The S_O–N_i pair in monoclinic HfO2 (space group P21/c) was studied in DFT-HSE06 (remark: S_O–N_i(+8) may not be converged; S_O–N_i(+6) may not be converged; S_O–N_i can rearrange into a lower defect; a level of S_O–N_i may be missing), where its charge-state transition level (8+/6+) referenced to the VBM equals 0.57 eV and its charge-state transition level (8+/6+) under the CBM equals 5.11 eV.

Within r²SCAN with HSE06 band edges, the point defect Mo_V in monoclinic LaVO4 is found to have a charge-state transition level (+/0) referenced to the VBM of 4.04 eV and a charge-state transition level (+/0) under the CBM of 1.11 eV.

The point defect Mg_Sb in triclinic Sb2S3 (space group P-1) (Wyckoff site 2i, x = 0.39, y = 0.37, z = 0.83) was studied in DFT-HSE06, where its charge-state transition level (+/-) referenced to the VBM equals 0.92 eV and its charge-state transition level (+/-) under the CBM equals 1.52 eV.

F on C's site in B4C (space group Cm) (site 2a at 0.82 0 0.7) was studied in DD-RSH-CAM (remark: further charges may be stable), where its charge-state transition level (3+/+) referenced to the VBM equals 0.05 eV, its charge-state transition level (3+/+) under the CBM equals 3.97 eV, its charge-state transition level (+/-) referenced to the VBM equals 1.93 eV and its charge-state transition level (+/-) under the CBM equals 2.10 eV.

Within DFT-HSE06, the point defect N_S in rhombohedral CsPrS2 (space group R-3m) (remark: 4f levels left out) is found to have a charge-state transition level (2+/+) referenced to the VBM of 1.07 eV, a charge-state transition level (2+/+) under the CBM of 1.93 eV, a charge-state transition level (+/-) referenced to the VBM of 1.24 eV and a charge-state transition level (+/-) under the CBM of 1.76 eV.

The point defect N_O in orthorhombic SrTeO4 (space group Pbcn) (on the 8d position, fractional coordinates 0.19, 0.46, 0.57) was studied in DFT-HSE06, where its charge-state transition level (0/-) referenced to the VBM equals 2.23 eV and its charge-state transition level (0/-) under the CBM equals 2.09 eV.

Within PBE0, the Al_Ge–N_O pair in rutile GeO2 (space group P42/mnm) (remark: Al_Ge–N_O(+4) may not be converged; Al_Ge–N_O(+3) has rearranged away from the named sites) is found to have a charge-state transition level (4+/3+) referenced to the VBM of 1.12 eV.

The point defect V_Se in monoclinic PdSe2 (space group P21/c) was studied in r²SCAN+rVV10 with HSE06 band edges, where its charge-state transition level (0/-) referenced to the VBM equals 0.74 eV, its charge-state transition level (0/-) under the CBM equals 0.30 eV, its charge-state transition level (-/2-) referenced to the VBM equals 1.00 eV and its charge-state transition level (-/2-) under the CBM equals 0.04 eV.